Crystal & Symmetry & Functional & E$_{f}$ [eV/atom] \\
\hline
La6Ge3N2 & I4/mmm & r²SCAN & -1.15 \\
Sr$_{2}$CuSb$_{2}$O$_{8}$ & C2/m & r²SCAN+U & -2.10 \\